Simulation summary

Cl occupying the oxygen site in a-InGaZnO$_{4}$ cooled from the melt at 3 K/ps (charge +1, as a chloride ion, with Cl bonded to Zn at 2.31 Å, In at 2.51 Å, Ga at 2.62 Å, In at 2.69 Å) was studied in DFT-r2SCAN (remark: a learned potential made the glass), where its highest harmonic wavenumber of the defect's atoms, with the host held equals 279 cm-1 and its Bader charge of that Cl equals -0.63 e.
An S atom (in C2H5S; bonded to C, and to 3 Mo of the surface) of reacted EtSH (split into C2H5S (on Mo) and H (on Mo)) on Mo(110)-(2×1) with 0.5 ML of O in threefold hollow sites (adsorbed at a surface density of 0.89 × 10¹⁴ per cm²) was studied in r2SCAN+rVV10 (remark: other products may be lower), where its bond length S-C equals 1.85 Å, its shortest bond length S-Mo (to the surface) equals 2.38 Å, its longest bond length S-Mo (to the surface) equals 2.49 Å and its height above the adsorbate-free surface's top heavy atom equals 0.7 Å.
Within DFT-r2SCAN, a sulfur-on-oxygen substitution (S$_{O}$) in magnesium oxide (MgO) (global-minimum configuration found for each charge state) (remark: the supercell may bias an open shell's anisotropy; not checked against measurements) is found to have a lowest principal value of the elastic dipole (positive if it expands the crystal) (charge +1, Fermi level at the valence band top) of 12.1 eV, a middle principal value of the elastic dipole (positive if it expands the crystal) (charge +1, Fermi level at the valence band top) of 19.9 eV and a highest principal value of the elastic dipole (positive if it expands the crystal) (charge +1, Fermi level at the valence band top) of 19.9 eV.
Within DFT-PBEsol, the band of the twist of GeH2 bonded to two Si (mixed with the wag of GeH2 bonded to two Si; one mode per cell) at the reacting site before the step Cl* + H* → HCl(g) (with one atom from each of two neighbouring top atoms that aren't dimerised (GeH-Cl and GeH-H); each site atom also has an outer H) on otherwise H-covered Si(001)-2×1 (2.4 nm² cell) (remark: not checked against measurements) is found to have an infrared intensity (per cell, field normal to the surface) of 0.0 km/mol.
Al in place of one Si atom 1.5 Å below the Si-terminated CoSi2(111) surface was studied in BEEF-vdW on rescaled rev-vdW-DF2 geometries (remark: the same calculation in rev-vdW-DF2 missed its lab check on pure metals; the thin clean slab is slightly more stable with its upper planes slid), where its substitution energy (Al taken from solid Al, Si returned to solid Si) equals 0.15 eV and its segregation energy (from the like site 6.1 Å deep, negative if this site is favored) equals 0.05 eV.
Within HSE06-D3(BJ)//r2SCAN+rVV10 with a ωB97M-V cluster correction, the etch step (*O)3Si(OH) + HCOOH(g) → (*O)2Si(OCHO)(OH) + *OH (HCOOH breaking the Si-O back bond) on SiO$_{2}$ (amorphous, OH surface density 4.1/nm²) (reaction site: Si, initial bonds to O: 1.59, 1.62, 1.64 and 1.65 Å, bond broken: 1.62 Å, cell area: 1.45 nm²) (remark: r2SCAN+rVV10 missed its lab check on barriers; one patch of a glass that a learned potential made; one site of one small amorphous model; the saddle may be that of another motion; the surface is metastable, as it has a lower form) is found to have an activation barrier (from the adsorbed state) of 1.44 eV, a transition-state energy (relative to the separated reactants) of 0.54 eV and a reverse barrier of 0.11 eV.
Within rev-vdW-DF2//r2SCAN+rVV10, the reaction O-H* + Ru(tmm)(CO)3 → O-Ru(CO)3(tmm·H)* (Ru(tmm)(CO)3 = tricarbonyl(trimethylenemethane)ruthenium) on amorphous HfO$_{2}$ with 6.7 OH per 100 Å² of surface (in-plane cell area 1.19 nm²) (remark: not checked against measurements; one patch of a glass that a learned potential made) is found to have a reaction energy (from the separated reactants to the adsorbed products) of -0.38 eV.
Within r2SCAN+rVV10, the reaction O-H* + Mo(NtBu)2(NMe2)2 → O-Mo(NtBu)2(NMe2)* + HNMe2 (Mo(NtBu)2(NMe2)2 = bis(tert-butylimido)bis(dimethylamido)molybdenum) on β-phase Si$_{3}$N$_{4}$(0001) covered by 6.0 OH and 6.0 NH per nm² (in-plane cell area 1.50 nm²) (remark: the slab has a lower form) is found to have a length of the new Mo-O bond in the product of 1.93 Å.
The reaction C4H9S* → C4H8 + S* + H* at a full inhibitor layer of butanethiol (bound by BuSH + OH* → C4H9S* + H2O; 2.7 per nm²) on amorphous TiO$_{2}$ with 4.1 OH per 100 Å² of surface (in-plane cell area 1.46 nm²) was studied in transition-state theory on rev-vdW-DF2//r2SCAN+rVV10 (remark: r2SCAN+rVV10 missed its lab check on layers' densities and losses; one patch of a glass that a learned potential made; with estimated vibrations), where its log10 of the rate constant of the forward reaction in s⁻¹ (250 °C) equals -5.4.
An In atom (with a share of the trapped electrons; neighbours O at 2.09, 2.21, 2.27 and 2.51 Å; nearest metal In at 2.77 Å; 4.6 Å from the defect) at interstitial H (charge -1; as a hydroxyl; nearest metals Ga at 2.4 Å, Ga at 2.7 Å, In at 2.7 Å, Ga at 2.9 Å and Ga at 3.6 Å) in amorphous In-Ga oxide (In:Ga = 1:5) was studied in r2SCAN ΔSCF (remark: not checked against measurements; a learned potential made the glass; metals trap two of the electrons, and in HSE06 such forms are almost never as stable as charge +1; includes a lasting rearrangement of the glass; without the cell's charged background, about 0.2 eV higher per unit of positive charge), where its core-level In 3d binding-energy shift (relative to its element's mean in the defect-free film) equals -0.42 eV.
the intermediate in the aqueous oxidation of the Si-H bond of Si(OH)F2-H by H2O2 (3 further explicit waters, etchant at 1 mol/L, multistep oxidation; at this point: adduct) was studied in ωB97M-V/SMD//B3LYP-D4, where its Si-H Wiberg bond order (bond to the leaving group) equals 0.80, its intrinsic atomic orbital charge on the central Si equals 1.73 e and its intrinsic atomic orbital charge on the leaving H equals -0.25 e.
the cyclo[C(C)CCCHCHCH] surface species on ruthenium (10$\bar{1}$5) was studied in rev-vdW-DF2 (remark: this method missed its lab check), where its formation energy (against CH4(g) and H2(g)) equals 6.57 eV.
Within r2SCAN+rVV10//rev-vdW-DF2, SiF$_{2}$I$_{2}$(a) → SiF$_{2}$I(a) + I(a) on the (110) face of CsCl-prototype RuSi terminated by both Ru and Si (remark: not checked against measurements; an adsorbed state has a lower form, perhaps behind a barrier) is found to have a reaction energy (each species adsorbed separately) of -1.94 eV.
Within r2SCAN ΔSCF on r2SCAN+rVV10 geometries, an N atom (in C3H8HfN; bonded to 2 C and Hf) of the adsorbed product of the step O-H* + (O)2Hf(NEtMe)2* → (O)3Hf(NEtMe)* + HNEtMe (earlier: Hf(NEtMe)4 binds at O-H and loses NEtMe as HNEtMe, then the grafted group loses NEtMe as HNEtMe to another O-H) on hydroxylated α-Al$_{2}$O$_{3}$(0001) surface with 15.3 bridging OH groups per nm² (adsorbed at a surface density of 0.73 × 10¹⁴ per cm²) (remark: not checked against measurements; the product may have lower forms) is found to have a core-level N 1s binding-energy shift (relative to N bonded to 2 C and Hf in gaseous Hf(NEtMe)4) of -1.12 eV, an initial-state part of the N 1s shift (relative to N bonded to 2 C and Hf in gaseous Hf(NEtMe)4) of -0.63 eV and a final-state (screening) part of the N 1s shift (relative to N bonded to 2 C and Hf in gaseous Hf(NEtMe)4) of -0.49 eV.
Within DFT-PBEsol, polar o-ZrO$_{2}$ with 6.25% of the cations replaced by Sr and 3.12% of the O sites left vacant as compensation ((111) thin film under 0% biaxial strain, one quasirandom Zr$_{30}$Sr$_{2}$O$_{62}$ supercell) (remark: not checked against measurements) is found to have a lattice constant a of 5.277 Å, a lattice constant b of 5.057 Å and a lattice constant c of 5.123 Å.
Mn at the Σ7 symmetric tilt GB with (321) boundary plane and [$\bar{1}$11] rotation axis in fcc Cu (area per solute atom of 0.96 nm²) was studied in DFT-r2SCAN (remark: only its sign was checked against measurements), where its Rice-Wang change in the work of separation per solute atom (negative if embrittling) (solute at its most stable site on either fracture surface) equals 0.20 eV and its change in the work of separation per area (solute at its most stable site on either fracture surface) equals 0.03 J/m².